Simulation summary

tetragonal (P42/nmc) Hf0.5Zr0.5O2 with Mg on 6.25% of the cation sites and W on 6.25% of the cation sites, stress-free, one quasi-random Hf14Zr14Mg2W2O64 cell
functional: HSE06 on r²SCAN+rVV10 geometries
remark: not checked against measurements; the tetragonal cell is distorted, and is tetragonal only on average
highest filled level relative to the polar Pca21 phase's (aligned at the anions): -0.15 eV
lowest empty level relative to the polar Pca21 phase's (aligned at the anions): 0.24 eV

formation of 2 SiH3_ads from Si2H6_ads on the Mo(110) surface initially covered with 2.3 × 10¹⁴ Cp per cm², cell cross-section 1.75 nm^2
functional: rev-vdW-DF2
remark: this method missed its lab check on clean surfaces' barriers; the path may rise further; only an estimate, as no saddle converged; the top lies below the separated reactants or products
reverse activation barrier from the separately adsorbed products: 4.18 eV

reaction Al(EtCp)(CH3)* → Al(CH3)* + (EtCp)* on Al/Ru-terminated RuAl(110)
functional: harmonic transition-state theory on r²SCAN+rVV10//rev-vdW-DF2
remark: the same calculation in rev-vdW-DF2 missed its lab check on barriers; the slab's lower magnetic state isn't used
log10 of the backward rate constant in s⁻¹ (300 °C, per site at unit coverages): 6.8

hydroxylated α-Al2O3(0001), with 15.3 bridging OH per nm², reaction O-H* + B(OEt)3 → O-B(OEt)2* + EtOH (first ligand exchange), 1.37 nm² cell
functional: HSE06-D3(BJ)//r²SCAN+rVV10
lowest unoccupied level of the slab (after the step, with any gaseous product gone, relative to vacuum): -0.56 eV

bare Cu(100), ordered monolayer of the carboxylic acid C13H10O2 (R-COOH → RCOO* + ½ H2, R = biphenyl-4-yl), 4.51 molecules per nm², 2 per cell
functional: rev-vdW-DF2
remark: this kind of calculation missed its lab check
monolayer thickness (from the uncoated surface's top atom to the molecules', not counting H): 11.0 Å

bare C54-TiSi2(001), surface Ti atom (bonded to 8 Si, and to Cl of the adsorbate; level with the adsorbate-free surface's top heavy atom; one of 3 alike) beside reacted SiMeCl3 (split into CH3Cl2Si (on Si and Ti) and Cl (on Ti)), coverage 0.64 per nm²
functional: r²SCAN+rVV10
remark: the thin slab distorts; the surface is metastable, as it has a lower form; other products may be lower
shortest bond length Ti-Si: 2.59 Å
longest bond length Ti-Si: 2.89 Å
bond length Ti-Cl (to the adsorbate): 2.61 Å

amorphous In-Ga-Zn-O (In:Ga:Zn = 5:1:6), O atom (bonded to 2 In and 2 Zn; 2.91 Å from the defect) at an O vacancy holding one H (charge -1; as H on metal; the missing O was bonded to 4 In; nearest metals In at 1.5 Å, In at 2.1 Å, In at 2.2 Å, In at 2.5 Å and Zn at 3.7 Å)
functional: DFT (r2SCAN)
remark: not checked against measurements; a learned potential made the glass; it may ionize in a larger cell; metals trap two of the electrons, and in HSE06 such forms are almost never as stable as charge +1; without the cell's charged background, about 0.2 eV higher per unit of positive charge; with the core hole its sign may differ
initial-state O 1s binding-energy shift (relative to its element's mean in the defect-free film): 0.26 eV
initial-state O 1s binding-energy shift (relative to the same atom without the defect): 0.17 eV

InGaZnO4 (space group P2/m), N on O's site next to interstitial H, with its cations ordered, on the O site with 2 Ga + 2 Zn neighbours at a mean 2.03 Å, net spin 1 μB at charge +1 and 0 μB at charge 0, in a metastable form at charge +1
functional: HISS
remark: one charge is never the lowest (negative U); the pair isn't bound at some charges
mass-weighted displacement ΔQ between the charge states (+1/0): 4.18 amu^½ Å
largest displacement of an atom between the charge states (+1/0): 0.42 Å

HfO2 (space group Pca21, No. 29), Sc-N pair (Sc_Hf–N_O), charge +3, spin 1/2, on the O site with 3 Hf at a mean 2.10 Å, about C1 symmetry, nucleus: Sc with 6 O at 1.96 to 2.27 Å and 1 N at 2.29 Å, part of the defect, 2.29 Å from the atom with the most spin
functional: hybrid DFT (HSE06)
remark: not checked against measurements; the electron may be partly the host's own
quadrupole coupling eQVzz/h of ⁴⁵Sc: -32.8 MHz
field-gradient asymmetry η: 0.46

pristine NiSi(010) in the Pnma setting with b as the smallest lattice parameter, Al atom (bonded to 2 C, and to Si of the surface) of intact adsorbed AlHMe2, areal coverage of 0.89 per square nanometer
functional: PBEsol ΔSCF on r²SCAN+rVV10 geometries
remark: its lab check passed, but had no case like this; the thin slab distorts; the surface is metastable, as it has a lower form; partly dissociated, with a bond stretched by over 18%; its calibration, in a metal, may not carry over; at best metastable, as a reacted form is lower
core-level Al 2p3/2 binding energy (from the Fermi level, calibrated to one measured line): 72.54 eV

gaseous BiF4, name: bismuth tetrafluoride
functional: binary-encounter-Bethe (BEB) theory on G0W0 levels//ωB97X-D3(BJ)
remark: not checked against measurements
total electron-impact ionization cross section at 100 eV: 8.45 Å²
total electron-impact ionization cross section at 200 eV: 7.62 Å²
total electron-impact ionization cross section at 500 eV: 4.97 Å²
total electron-impact ionization cross section at 1000 eV: 3.15 Å²

Zn3MgSe4 (space group P-43m, No. 215), Mg-site Si, atomically ordered alloy
functional: DD-RSH-CAM
highest stable charge: 2 e
lowest stable charge: 0.00 e

bixbyite In2O3 (space group Ia-3), F on O's site next to Si on In's site, charge +2, C1 symmetry, local vibrational mode: the 5th highest of 5, in a phonon gap
functional: DFT (r2SCAN)
remark: its lab check passed, but had no case like this; may lie within the host's longitudinal optical band
isotope shift of the harmonic wavenumber (³⁰Si in place of ²⁸Si at the defect's Si): -0.5 cm-1

V_O in a-In-Sn-O (In:Sn = 1:1), mean of the values at the individual sites
functional: DFT (r2SCAN)
remark: a learned potential made the glass; probably too shallow; leaves out levels buried in the valence band, so may be too shallow; some of its traps are shallow in r2SCAN, and may ionise in a larger cell
filled Kohn-Sham defect level relative to the conduction band minimum (charge 0): -0.47 eV

hexagonal InN, In-site Ti, net charge +1 e
functional: DFT (r2SCAN)
displacement of Ti from the lattice site: 0.01 Å

BN (space group F-43m, No. 216), B-site Mn, charge 0, spin 2, about D2d symmetry, nucleus: B with 4 N at 1.55 to 1.57 Å, 4.44 Å from the atom with the most spin, mean of 12 alike
functional: hybrid DFT (HSE06)
remark: the ground state is unsure; in a test radical the isotropic part was over 25% off the all-electron value
principal ¹¹B hyperfine value (smallest in size): -0.23 MHz
principal ¹¹B hyperfine value (middle in size): -0.28 MHz
principal ¹¹B hyperfine value (largest in size): 0.58 MHz
core-polarization part of the isotropic ¹¹B hyperfine coupling: 0.00 MHz

InGaZnO4 (R3m) with B on 6.25% of the Zn sites (7.7×10²⁰ cm⁻³), crystal with Ga and Zn in separate layers, periodic array of neutral dopants, at the undoped r2SCAN lattice, site symmetry m, no spin-orbit coupling
functional: TASK on r²SCAN geometries
remark: the same calculation in HSE06 missed its lab check; another form is close in energy, and other methods may prefer it
rise of the absorption edge (undoped host with as many electrons in rigid bands): 0.922 eV
optical effective mass (undoped host with as many electrons in rigid bands): 0.402 m_e
unscreened plasma energy (undoped host with as many electrons in rigid bands): 1.62 eV

α-cristobalite SiO2(101) with a trimethylsiloxy grafting density of 2.4 nm⁻² and 2.4 OH groups per nm², band of the antisymmetric Si-O stretch of O bonded to two Si (one mode per cell) at the reacting site after the step O-H* + SiMe3(NMe2) → O-SiMe3* + HNMe2, supercell cross-section 1.6 nm²
functional: DFT (PBEsol)
remark: not checked against measurements; one of several forms of this termination; the product may have lower forms; rough, from few k-points
infrared intensity (per cell, summed over both in-plane directions): 9.6 km/mol

VN (space group P-6m2), Hf migration by the vacancy mechanism, on V's site, paired with a vacancy of V
functional: RPBE on r²SCAN geometries
remark: not checked against measurements; a structure wasn't relaxed in its final electronic state
solute-vacancy binding energy (positive if they attract): 0.81 eV

amorphous In-Ga-Zn-O (In:Ga:Zn = 1:4:1), O atom (bonded to 1 In and 2 Zn at 1.91 to 1.99 Å), no defects, quench #3
functional: HSE06 on r²SCAN geometries
remark: such values missed their lab check; a learned potential made the glass
quadrupole coupling C_Q of ¹⁷O: 5.92 MHz

Mn substituting for Al at the coincidence interface of Al3Sc(111) with Ta-terminated WC-type TaN(0001), substituting for Al 1.1 Å from the interface plane, one solute atom per 0.87 nm², matched at 1:4 surface cells, rotated by 0°, TaN strained by -1.6% and -1.6%
functional: DFT (r2SCAN)
remark: not checked against measurements; an idealized interface, with no sites tried inside the TaN
segregation energy from a substitutional site in bulk Al3Sc (negative if bound): 0.41 eV

bare (111)-oriented gold surface, ordered monolayer of the phosphonic acid C11H25O4P (R-PO(OH)2 → RPO3H* + ½ H2, R = 11-hydroxyundecyl)
functional: optB88-vdW on rev-vdW-DF2 geometries
remark: not checked against measurements; without the herringbone reconstruction; a small difference, which magnifies errors
reaction energy per added molecule (on going from 3.43 to 3.92 per nm², negative if favourable): -1.8 eV
reaction energy per added molecule (on going from 3.92 to 4.58 per nm², negative if favourable): -2.6 eV

N2H4* → 2 NH2* step on Ir(211) bearing an adlayer of 9.1 NH/nm², cell cross-section 1.09 nm^2
functional: harmonic transition-state theory on rev-vdW-DF2
remark: this method missed its lab check on clean surfaces' barriers; the barrier may be too high, as the path starts above the reactants' lowest state; the saddle has no imaginary mode on a rigid slab; the layer rearranges into a higher form than its reference, and a lower one may exist; the barrier may be too low, as DFT didn't follow the whole path; any barrier to entering the layer is left out
log10 of the reaction probability per collision from the gas (300 °C, if the layer doesn't block it): -2.4

β-Si3N4(0001) surface terminated with 6.0 NH2 and 6.0 NH per nm², band of the symmetric Si-N stretch of N bonded to Hf and two Si (mixed with the Si-N stretch of NH bonded to Hf and Si; one mode per cell) at the reacting site after the step N-H* + N-Hf(NH2)3* → (N)2Hf(NH2)2* + NH3 (earlier: HfCl4 binds at N-H and loses Cl as HCl, then NH3 replaces the grafted group's Cl with NH2, releasing HCl (three times)), supercell cross-section 1.5 nm²
functional: rev-vdW-DF2
remark: not checked against measurements; the product may have lower forms
infrared intensity (per cell, field normal to the surface): 3.8 km/mol

Si (space group Fd-3m, No. 227), Au interstitial at the 90° Shockley partial dislocation, Burgers vector 1/6⟨112⟩, line along ⟨110⟩, glide plane (111), core structure: glide set, with the double-period reconstruction, one defect per 15.4 Å of line
functional: DFT (r2SCAN)
remark: this method missed its lab check
binding energy to the dislocation (positive if they attract, Fermi level 0.07 eV above the valence band): 1.45 eV
binding energy to the dislocation (positive if they attract, Fermi level 0.59 eV above the valence band): 1.49 eV

V2AlC (space group P63/mmc), In migration by the interstitial mechanism
functional: DFT (r2SCAN)
magnetic moment of In (at the transition state): 0 μB
relaxation volume (at the transition state): 23.5 Å³
shortest In-Al distance (at the transition state): 2.34 Å
shortest In-V distance (at the transition state): 2.66 Å

amorphous oxide of Ga and Zn in the atomic ratio 1:5, O atom (bonded to 1 Ga and 2 Zn; 2.10 Å from the defect) at interstitial H (charge -1; as a hydroxyl; nearest metals Zn at 2.3 Å, Zn at 2.5 Å, Zn at 2.8 Å, Zn at 3.0 Å and Zn at 3.4 Å)
functional: DFT (r2SCAN)
remark: not checked against measurements; a learned potential made the glass; metals trap two of the electrons, and in HSE06 such forms are almost never as stable as charge +1; includes a lasting rearrangement of the glass; without the cell's charged background, about 0.2 eV higher per unit of positive charge; with the core hole its sign may differ
initial-state O 1s binding-energy shift (relative to its element's mean in the defect-free film): -0.39 eV
initial-state O 1s binding-energy shift (relative to the same atom without the defect): 0.02 eV

layered hexagonal (held flat) GaN with Ca on 16.7% of the cation sites and Zr on 16.7% of the cation sites, clamped to the wurtzite phase's (0001) plane at 0% biaxial strain, one quasi-random Ga32Ca8Zr8N48 cell
functional: HSE06 on r²SCAN+rVV10 geometries
remark: not checked against measurements
energy relative to the wurtzite film: 331.8 meV per formula unit

amorphous In-Ga-Zn-O (In:Ga:Zn = 3:1:2), Zn atom (bonded to 4 O; to 5 O without the defect; 3.70 Å from the defect) at an O vacancy with one H 3.3 Å away (charge -1; as H on metal; the missing O was bonded to 3 In and 1 Zn; the metals nearest to the vacant site are In at 1.7 Å, In at 2.1 Å, In at 2.5 Å, In at 2.7 Å and Zn at 3.7 Å)
functional: DFT (r2SCAN)
remark: not checked against measurements; a learned potential made the glass; it may ionize in a larger cell; metals trap two of the electrons, and in HSE06 such forms are almost never as stable as charge +1; without the cell's charged background, about 0.2 eV higher per unit of positive charge; with the core hole its sign may differ
initial-state Zn 1s binding-energy shift (relative to its element's mean in the defect-free film): -0.18 eV
initial-state Zn 1s binding-energy shift (relative to the same atom without the defect): 0.02 eV

surface reaction Si3H8_ad → SiH3SiH2SiH2_ad + H_ad on Si-terminated NbSi2(10-12) in the presence of 16.3 coadsorbed F per nm², cell cross-section 1.53 nm^2
functional: harmonic transition-state theory on optB88-vdW//rev-vdW-DF2
remark: the same calculation in rev-vdW-DF2 missed its lab check on clean surfaces' barriers; the surface itself rearranges; the layer rearranges into a lower form than its reference; it may split as it lands; the layer has a lower arrangement that the search missed; the barrier may be far too high, as the path may not begin at the reactant's lowest pose; counts from the reactant's rearranged layer; the top may be too high, as its layer is in a higher form than the reactant's; may include a further rebuilding of the surface
log10 of the forward rate constant in s⁻¹ (200 °C): -9.9
log10 of the forward rate constant in s⁻¹ (300 °C): -5.9
log10 of the forward rate constant in s⁻¹ (400 °C): -3.1

the reactant complex of the gas-phase abstraction Cu(iPr-amd) + NH2 → Cu(CH3CH(CH3)NC(CH2)NCH(CH3)CH3) + NH3, doublet; iPr-amd: N,N'-diisopropylacetamidinate
functional: ωB97M-V//ωB97X-D3(BJ)
remark: not checked against measurements
enthalpy at 298 K relative to the separated reactants: -230.8 kJ/mol

W (space group Im-3m, No. 229), Pt replacing W at a ⟨100⟩ dislocation of edge character, ⟨100⟩(011) slip system, dislocation line along ⟨011⟩, one defect every 8.9 Å along the dislocation
functional: RPBE on PBEsol geometries
remark: the same calculation in r2SCAN missed its lab check
binding energy to the dislocation (positive if they attract): 1.84 eV